{"formula": "La2PtZn7", "sg": "P-4m2", "xc": "r2SCAN", "worst-axis resistivity scaling figure of merit ρ_0 × λ [×10⁻¹⁶ Ω m²]": 25.5}
{"formula": "rhombohedral Ag6PaCl12", "sg": "R-3", "xc": "r²SCAN+rVV10", "worst-axis resistivity scaling figure of merit ρ_0 × λ [×10⁻¹⁶ Ω m²]": 703}
{"formula": "tetragonal Sr2Ag4Zn3Al", "sg": "P-4m2", "xc": "r2SCAN", "worst-axis resistivity scaling figure of merit ρ_0 × λ [×10⁻¹⁶ Ω m²]": 23.1}
{"formula": "orthorhombic Co2B", "sg": "Pnma", "xc": "r2SCAN", "worst-axis resistivity scaling figure of merit ρ_0 × λ [×10⁻¹⁶ Ω m²]": 13.1, "spin polarization of the current [%]": 52}